DFT results

Task: estimate the rev-vdW-DF2 result for TiI4 on Si-terminated C54 TiSi2(111) with a preadsorbed hydrogen density of 17.6 × 10¹⁴ atoms/cm² (A = 1.36 nm²) (remark: this method missed its lab check on clean surfaces; the surface itself rearranges; it may split as it lands; an adsorbed state may be short-lived; the layer has a lower arrangement that the search missed; the search may have missed a lower arrangement of the layer; may include a further rebuilding of the surface; it binds differently on the clean surface).
Answer: coverage-induced change in adsorption energy from the clean surface (positive if weaker) 0.89 eV

Task: estimate the DD-r²SCAN result for a pair made of a vacancy and As at a substitutional site (V_Ge–As_Ge) in Ge (total magnetization (μB): 1 for q = 0, 0 for q = -1) (remark: the spin is unsure; depends on the cell's size; such barriers missed their lab check, and real ones can be far lower).
Answer: ΔE_b for e⁻ capture (Marcus), initial charge state 0 0.78 eV and nonradiative hole capture barrier in the Marcus approximation, charge state -1 before capture 0.03 eV

Q: What does HISS give for a vacant O site near the interface of (001)-oriented monoclinic ZrO2 on amorphous SiO2 (0.5 Å into the monoclinic ZrO2 from interface 2, at a site bonded to 1 Si + 2 Zr, Fermi level at the VBM of monoclinic ZrO2, against O2 molecules) (remark: one site in one model; a nearby site is lower; a lower state of another sort isn't counted; not checked against measurements)?
A: The E_f (q = +2) is -3.29 eV.

Task: estimate the HSE06 on r²SCAN geometries result for an In atom (bonded to 6 O at 2.10 to 2.26 Å) in In-Ga-O in the amorphous phase (In:Ga at. ratio 3:1) (pristine, quenched model 7) (remark: such values missed their lab check, which had only other elements; a learned potential made the glass; the sign means little, as η is near 1).
Answer: C_Q(¹¹⁵In) -83 MHz

Task: estimate the r²SCAN on HSE06 geometries result for a pair made of substitutional Si on the Hf site and substitutional F on the O site (Si_Hf–F_O) in HfO2 (Pca2_1) (charge 0, spin 1/2, on the O site with 3 Hf at a mean 2.10 Å, about C1 symmetry, nucleus: O with 3 Hf at 2.06 to 2.11 Å, 3.0 Å from the atom with the most spin) (remark: this charge is never the stable one; the electron may be partly the host's own; in a test radical the isotropic part was over 25% off the all-electron value).
Answer: ¹⁷O isotropic hyperfine coupling constant -31.7 MHz and electron–nuclear dipolar coupling constant T for ¹⁷O (A∥ = A_iso + 2T) -3.85 MHz

Q: What does r²SCAN on HSE06 geometries give for substitutional Cr on the Si site (Cr_Si) in beta-SiC (3C polytype, charge 0, spin 1, about Td symmetry, nucleus: Si with 4 C at 1.89 Å, 5.34 Å from the atom with the most spin, mean of 12 alike)?
A: The Voronoi spin population of the atom is 0.000 electrons.

Q: What does ωB97X-D3(BJ) give for the product complex of the gas-phase ligand exchange Rh(acac)(cod) + AlI3 → Rh(cod)I + Al(acac)I2 (singlet; acac: acetylacetonate, cod: 1,5-cyclooctadiene)?
A: The ΔS with respect to the free reactants at 298 K and 1 bar is -196.5 J/(mol K), the Rh–Al distance for the extra bond between the two reactants is 2.52 Å, the Rh-Al Mayer bond order (extra bond between the reactants) is 0.46, the Rh–I distance for the extra bond between the two reactants is 2.61 Å, the Rh-I Mayer bond order (extra bond between the reactants) is 0.80 and the Hirshfeld charge of the first reactant fragment is 0.25 e.

Q: What does r²SCAN+rVV10 give for wurtzite Al0.75Sc0.25N:O with 6.25% anion-site substitution and 2.08% of cation sites vacant for charge compensation ((0001) film, equibiaxial strain -2%, one SQS realization (Al35Sc12N45O3), lowest unconstrained path found for polarization switching in 48 f.u.) (remark: not checked against measurements)?
A: The ΔE_sw (switching barrier) is 76.2 meV per formula unit.

Q: What does ωB97X-D3(BJ) give for gaseous PMe2(NEtMe) (name: (ethylmethylamino)dimethylphosphine)?
A: The center–ligand internuclear distance R(P–C) is 1.836 Å, the P–N separation is 1.701 Å, the θ(C–P–C) is 98 degrees, the smallest angle subtended at phosphorus by its carbon and nitrogen neighbours is 102 degrees and the max. bond angle C-P-N is 105 degrees.

Task: estimate the PBEsol on rescaled r²SCAN geometries result for a free-standing 0.43 nm thick (111) film of RhAl (Pm-3m) (5 atomic layers, both faces Al-terminated).
Answer: electronic density of states at the Fermi energy, N(E_F) 0.474 states/(eV atom)

Q: What does RPBE give for a single S adatom on bare TaC(100) (remark: not checked against measurements)?
A: The adatom adsorption energy, E_ads = E(slab+atom) − E(slab) − E(atom) is -3.804 eV.

Task: estimate the RPBE//r²SCAN+rVV10 result for the reaction O-Zr(NMe2)3* + O3 → O-Zr(NMe2)2(NMeCH2-OOOH)* (oxidant's insertion; following O-H* + Zr(NMe2)4 → O-Zr(NMe2)3* + HNMe2; the grafted Zr is bonded to one O and one OH of the surface) on hydroxylated (101) surface of α-cristobalite SiO2, 4.9 OH nm⁻², all single silanols (surface supercell of 1.63 nm²) (remark: not checked against measurements; a higher saddle may lie on the way; a lower path may exist; a spin crossing wasn't calculated; one determinant describes ozone poorly; other bonds change too; the starting surface has a lower form).
Answer: transition state energy with respect to the isolated reactants -0.14 eV and E_a,rev 1.39 eV

Q: What does PW6B95-D3(BJ)//ωB97X-D3(BJ) give for the reactant-side complex in the gas-phase protolytic ligand exchange VCl4 + CH3CH(CH3)OH → V(CH3CH(CH3)O)Cl3 + HCl (multiplicity = 2) (remark: not checked against measurements)?
A: The 298 K enthalpy referenced to the isolated reactants is -52.3 kJ mol⁻¹.

Task: estimate the HSE06 result for an O vacancy with 2 La in place of 2 Hf beside it near the interface of orthorhombic HfO2(100) on amorphous SiO2 (in o-HfO2, 0.3 Å away from interface 1) (remark: one site in one model; a metastable level; this method missed its lab check).
Answer: E_t − E_V (+1/0, o-HfO2) 1.14 eV, E_t − E_V (0/-1, o-HfO2) 4.91 eV and E_t − E_V (-1/-2, o-HfO2) 4.71 eV

Task: estimate the PBEsol on HSE06 geometries result for an O vacancy with added F (charge +1; 0.5 Å into the amorphous HfO2 from the interface; nearest its centre are F at 0.0 Å, Si at 1.7 Å and O at 2.5 Å) in a stack of HfO2 on Si(001) (remark: atoms' shifts narrowly missed their lab check; one small model of the interface).
Answer: defect-induced initial-state ΔE_B(Si 2p) for one atom at a distance of 3.3 Å from the defect center 0.09 eV, defect-induced initial-state ΔE_B(O 1s) for one atom at a distance of 3.3 Å from the defect center 0.20 eV, defect-induced initial-state ΔE_B(Si 2p) for one atom at a distance of 3.4 Å from the defect center 0.12 eV, defect-induced initial-state ΔE_B(O 1s) for one atom at a distance of 3.4 Å from the defect center 0.20 eV, defect-induced initial-state ΔE_B(Si 2p) for one atom at a distance of 3.6 Å from the defect center 0.39 eV and defect-induced initial-state ΔE_B(Si 2p) for one atom at a distance of 3.8 Å from the defect center 0.21 eV

Task: estimate the r²SCAN+rVV10 result for tetragonal (P4mm) PbTiO3(001) sandwiched between short-circuited Au(001) electrodes (film: 16 cation layers, terminations: TiO2 (bottom) and PbO (top), electrodes: fcc Au strained to the film, model: abrupt single-domain, polarization: up, spontaneously reversed from down) (remark: the same calculation in HSE06 missed its lab check; the electrode is strained by up to 5.7%).
Answer: φ_Bn at the interface where P points from the electrode into the film 1.19 eV, n-type Schottky barrier with polarisation pointing towards the interface 0.46 eV, hole barrier Φ_h at the interface with negative bound polarization charge 0.80 eV and hole injection barrier at the electrode to which the polarization points 1.54 eV

Task: estimate the HSE06 on r²SCAN+rVV10 geometries result for a bilayer of MoSiGeN4 (N-Si-N-Mo-N-Ge-N from the bottom) on WSi2N4 in AbBcBbA BaAcAaB stacking (stacking sequence read from the bottom up, capital letters denote anions, lattice-matched by strain) (remark: not checked against measurements).
Answer: calculated band gap E_g 1.82 eV

Task: estimate the r²SCAN on HSE06 geometries result for Mn on Si's site in Si2N2O (Cmc21) (charge -2, spin 5/2, about C1 symmetry, nucleus: N with 2 Si at 1.64 Å and 1 Mn at 2.02 Å, 2.02 Å from the atom with the most spin) (remark: in a test radical the isotropic part was over 25% off the all-electron value).
Answer: ¹⁴N isotropic hyperfine coupling constant 2.24 MHz and dipolar hyperfine coupling T of ¹⁴N (A∥ = A_iso + 2T) 0.46 MHz

Task: estimate the LDA result for t-ZrO2 (P42/nmc) co-doped on the anion sublattice with 1.56% N and 1.56% H (fully relaxed Zr32O62NH supercell) (remark: the same calculation in r2SCAN+rVV10 missed its lab check).
Answer: ε_r^S (static, mean) 39.4, minimum principal static dielectric constant (clamped, constant strain) 21.0, intermediate principal component of the static permittivity tensor (clamped) 47.7 and greatest principal value of the static relative permittivity tensor at zero strain change 49.6

Task: estimate the DD-r²SCAN result for a pair made of Pt at a substitutional site and Al at a substitutional site (Pt_Si–Al_Si) in Si (lowest-energy configuration for each charge state) (remark: the spin is unsure).
Answer: P_min (q = -1, E_F at VBM), lowest principal value of the elastic dipole tensor P_ij (P > 0 for expansion) -5.6 eV, middle of the three eigenvalues of the elastic dipole P, charge state q = -1, Fermi level pinned at the VBM, P > 0 for expansion -3.1 eV and largest eigenvalue of the defect force-dipole tensor at charge -1, with the Fermi level at the valence band edge (positive when the defect expands the lattice) 12.6 eV

Q: What does RPBE on rescaled r²SCAN geometries give for the Ti_Al-N_i pair in CuAl2 (I4/mcm) (θ phase, 96-atom host supercell) (remark: not checked against measurements; only an order of magnitude, with no vibrational entropy)?
A: The log10 of the equilibrium association constant K = [XY]/([X][Y]) in dilute solution at 100 °C (pair and free-solute concentrations per host atom) is 2.4 and the log10 of the equilibrium association constant K = [XY]/([X][Y]) in dilute solution at 400 °C (pair and free-solute concentrations per host atom) is 1.9.

Task: estimate the HISS result for substitutional N on the O site (N_O) in bixbyite In2O3 (total magnetization (μB): 0 for q = +1, 1 for q = 0) (remark: one charge is never the lowest (negative U); a lower electronic state was found; one vibration describes it poorly; such values missed their lab check).
Answer: Huang–Rhys factor for lattice relaxation after the charge-state change 0 → +1, evaluated in charge state +1 36, effective vibrational energy ħΩ of the charge +1 state along the +1/0 configuration coordinate 63 meV and effective vibrational energy ħΩ of the charge 0 state along the +1/0 configuration coordinate 38 meV

Task: estimate the r²SCAN+rVV10 result for one O2 molecule on suspended graphene containing a double vacancy whose 4 edge atoms are replaced by O (noncovalently adsorbed).
Answer: r(O-O) of the molecule 1.230 Å, displacement of the most displaced sheet atom 0.03 Å and total magnetic moment 2 μB

Task: estimate the rev-vdW-DF2 result for an adatom of Pt on free-standing monolayer 1T-ZrS2.
Answer: favoured charge state q for E_F in the middle of the gap 0.00 e